When the aqueous Si(OH)3-CH(SiH3)2 + H3O⁺ acid hydrolysis reaction (Si–C cleavage, cluster model of SiC or SiCO) (extra explicit H2O: 3, etchant: 1 mol/L, mechanism: dissociative) is calculated with LC-ωPBE-D3(BJ)/SMD//B3LYP-D4 (remark: this method missed its lab check; probably too high, as the hydronium must stay beside the bond), the G(reactant complex) − G(separated reactants) at 25 °C is 30.6 kJ/mol, the Gibbs energy at 25 °C of the hydrogen-transfer transition state TS1 with respect to the infinitely separated reactants is 179.5 kJ/mol, the relative Gibbs free energy of Int1 (bond unbroken, 25 °C, separated reactants = 0) is 159.6 kJ/mol, the Gibbs energy of the second transition state relative to the separated reactants (Si-C breaks, 25 °C) is 170.7 kJ/mol, the ΔG(INT2) vs. separated reactants (bond broken, site left vacant, 25 °C) is 134.7 kJ/mol and the product-complex free energy at 25 °C, referenced to the free reactants is -37.0 kJ/mol.

When SiF2I2(ads) on NiSi2(111) with Si termination is calculated with r2SCAN+rVV10//rev-vdW-DF2 (remark: the same calculation in rev-vdW-DF2 missed its lab check on binding energies), the ΔG_ads (harmonic approximation, 200 °C, 10 Pa) is 0.81 eV, the ΔG_ads (harmonic approximation, 300 °C, 10 Pa) is 1.07 eV and the ΔG_ads (harmonic approximation, 400 °C, 10 Pa) is 1.33 eV.

We ran r²SCAN on an O atom (bonded to 2 Ga and 2 Zn; 2.96 Å from the defect) at an O vacancy (charge +2; the missing O was bonded to 2 Ga and 2 Zn; nearest metals Ga at 2.1 Å, Zn at 2.4 Å, Zn at 2.8 Å, Ga at 3.0 Å and Zn at 3.4 Å) in amorphous Ga-Zn oxide (Ga:Zn = 1:2) (remark: not checked against measurements; a learned potential made the glass; includes a lasting rearrangement of the glass; without the cell's charged background, about 0.2 eV higher per unit of positive charge; with the core hole its sign may differ) and found that its initial-state O 1s binding energy relative to the average for oxygen in the defect-free film is 0.82 eV and its O 1s binding energy shift in the initial-state approximation, relative to the same atom without the defect is 0.18 eV.

We ran HSE06-D3(BJ)//r2SCAN+rVV10 on the reaction GeH2* → Ge* + H2(g) (elimination from an adsorbed fragment; the group's H leaves with one of its own H atoms) bridging neighbouring atoms of two dimers in one row (Ge and Ge) on otherwise H-covered Ge/Si(001)-(2×1) with 1 ML Ge (2.36 nm² slab cell) (remark: not checked against measurements; a lower path may exist) and found that its energy barrier is 1.70 eV and its ΔE‡_rev (adsorbed products) is 1.14 eV.

We ran rev-vdW-DF2//r2SCAN+rVV10 on H2 adsorbed on Si(100)-(2×1), with one OH and one H on each dimer, and every OH on the same side of the row (coverage 0.85 per nm², intact) (remark: not checked against measurements) and found that its adsorption energy, defined as E(adsorbate/surface) − E(surface) − E(free adsorbate) is -0.07 eV.

We ran r2SCAN+rVV10 on the reaction [S]* + Ta(NMe2)5 → NMe2* + [S]Ta(NMe2)4* (Ta(NMe2)5 = pentakis(dimethylamido)tantalum) at a full inhibitor layer of butanethiol (bound by BuSH → C4H9* + S* + ½ H2; 2.7 per nm²), less one molecule per cell, on bare W(110) slab (lateral cell area: 1.48 nm²) (remark: not checked against measurements; the separated products may be too high) and found that its overall energy change of reaction from isolated reactants to isolated products is 2.80 eV.

When substitutional platinum on the silicon site (Pt_Si) in MoSi2 (I4/mmm) is calculated with RPBE + defect scattering theory (remark: not checked against measurements; only the initial slope, as a whole at.% may add far less; may not be converged with the cell's size), the Tr(Δρ0)/(3c) (c → 0) is 213 μΩ cm per at.%.

When substitutional fluorine on the oxygen site adjacent to substitutional lithium on the gallium site (F_O–Li_Ga) in β-Ga2O3 (most stable geometry for each charge state) is calculated with HSE (remark: the supercell may bias an open shell's anisotropy; not checked against measurements), the change in charged-state formation energy at EF = VBM, q = +1, hydrostatic ΔV/V = -1.5% is 50 meV, the change in charged-state formation energy at EF = VBM, q = +1, hydrostatic ΔV/V = +1.5% is -58 meV, the formation energy at -2% (001) biaxial strain relative to the unstrained crystal, charge state +1, Fermi level at the valence band maximum is 151 meV, the formation energy at +2% (001) biaxial strain relative to the unstrained crystal, charge state +1, Fermi level at the valence band maximum is -180 meV, the ΔE^f (q = +1, EF = Ev, σ ∥ [100], ε = -1%) is 62 meV and the ΔE^f (q = +1, EF = Ev, σ ∥ [100], ε = +1%) is -68 meV.